DFT results

ScPt5Ga2 (space group I4/mmm)
functional: PET-OMAD-S (machine-learned potential)
formation energy: -0.8 eV per atom

tetragonal As1 F5 Fr2 O1 (space group I4mm, No. 107)
functional: DFT (PBEsol)
remark: doubtful: the cell isn't fully relaxed
bulk modulus: 18 GPa